Simulation summary

Compound & Symmetry & System & Theory & Remark & Result \\
\hline
SrAu4Sb & F-43m & neutral O interstitial, 24-atom cell & r2SCAN meta-GGA & - & maximum change in position of a host atom 0.494 Å \\
GaCuZr & P$\bar{6}$m2 & - & optPBE-vdW & - & density of states within about 0.4 eV of the Fermi energy 0.489 states/eV per atom \\
BiNbO$_4$ (bismuth orthoniobate) & Cmc2$_1$ & (110) facet, 11.3 Å slab & HSE06 hybrid DFT & - & surface energy per unit area 0.43 J/m² \\
Ag2AlF5 & Immm & - & SOGGA & - & calculated minimum direct energy gap 1.530 eV \\
SnI$_2$O$_6$F$_2$ & - & Cl$_{O}$ center (site 1 of 3) in a sheet, substitution level 1/18 & r2SCAN meta-GGA & doubtful & E$_{vac}$ − E$_{VBM}$ 6.39 eV \\
NaMnO$_4$ (sodium manganate(VII)) & P2$_1$/c & Cr$_{Mn}$ center, substitution level 1/4 & MN15-L & - & total spin moment per cell 1 Bohr magnetons; maximum site-projected spin moment 0.690 Bohr magnetons \\
ZnPd$_3$Mg$_2$(110) slab & P4/mmm & 4.2 Å slab & WC & - & density of states within about 0.2 eV of the Fermi energy 0.370 states/eV per atom \\
Zn$_3$Cd$_2$MgO$_6$ & P31m & - & r2SCAN meta-GGA & - & formation energy -1.66 eV per atom \\
Mg4ZrAg5 & P4/mmm & - & SevenNet-l3i5 (machine-learned potential) & - & Hill shear modulus 16.19 GPa; Hill-averaged Young's modulus 45.19 GPa; C$_{11}$ 79.22 GPa; C$_{12}$ 69.80 GPa; C$_{13}$ 67.21 GPa; C$_{33}$ 81.94 GPa \\
MoW$_3$V$_3$ & P$\bar{1}$ & - & MACE-MPA-0 (machine-learned potential) & - & lowest optical phonon frequency at Γ (imaginary shown as negative) 125.4 cm⁻¹ \\
In$_2$Pd$_4$ZrHf & P$\bar{6}$m2 & Zr$_{i}$[0] center, 32-atom host supercell, chemical potentials taken from the elemental phases & vdW-DF3-opt1 & doubtful: it includes the strain energy of another functional's geometry & formation energy 0.45 eV \\
InSrP(100) slab & Pnma & 11.1 Å slab & PET-MAD-S 1.6 (machine-learned potential) & - & surface energy per unit area 0.92 J/m² \\
Al$_3$ZnNi$_4$(110) slab & P4/mmm & 6.1 Å slab & HSE06 hybrid DFT & - & work function 4.83 eV \\
SnIrLa & P31m & Zn$_{Sn}$ center, substitution level 1/9 & DFT (PBEsol) & - & density of states within about 0.4 eV of the Fermi energy 0.613 states/eV per atom \\
LiPtLa$_2$InMg$_3$ & Cm & - & DFT (PBEsol) & - & atomic volume 23.6 Å³ per atom \\
In4AlBP4As2 & P1 & - & DFT-LDA & doubtful: it includes the strain energy of another functional's geometry & excess enthalpy over a mechanical mixture of Cm In$_2$BP$_2$As and Cm In$_2$AlP$_2$As 1.345 meV atom⁻¹ \\
MoWGe$_2$Si$_2$ & P4/mmm & - & HSE12s+SOC & - & calculated energy gap 0.00 eV \\
AlIrO$_4$(100) slab & Cmmm & 6.2 Å slab & DFT (PBEsol) & - & work function 7.04 eV \\
In$_2$AgNi$_2$(11$\bar{2}$0) slab & P3m1 & 8.6 Å slab & HSE06 hybrid DFT & - & calculated energy gap 0.00 eV \\
Ga6P5Sb & P3m1 & neutral Ga-on-P antisite (site 1 of 5), 48-atom cell, from the pure elements & DFT-LDA & doubtful: it includes the strain energy of another functional's geometry & formation energy 1.30 eV \\
In$_3$PdRu$_2$Sc$_3$(10$\bar{1}$0) slab & P$\bar{6}$2m & 19.8 Å slab & r²SCAN+SOC & - & density of states within about 0.2 eV of the Fermi energy 0.684 states/eV per atom \\
rhombohedral Bi2Se3 & R-3m & Na substituting for Bi, 1 in 14 & SCAN+rVV10 & doubtful: it includes the strain energy of another functional's geometry & substitution energy -0.16 eV \\
C54 TiSi2 & Fddd & Pt substituting for Ti, 1 in 12 & HSE06 hybrid DFT & - & density of states within about 0.4 eV of the Fermi energy 0.249 states/eV per atom \\
WTa$_2$Zr$_3$C$_6$ & P1 & C$_{i}$[0] center, 36 atoms per supercell & WC & - & density of states within about 0.4 eV of the Fermi energy 0.287 states/eV per atom \\